Calculated properties

At the B3LYP-D4/C-PCM with no outer waters level, aqueous [Co(C2H4NO2)(H2O)4]²⁺ (octahedral, singlet, ligand bound by 1 amine N and 1 carboxyl O; ligand, in any protonation state: glycinate) shows a O-H bond length of the most positive H of 0.975 Å, a zero-point energy of 464.1 kJ/mol and a coordination number of Co of 6.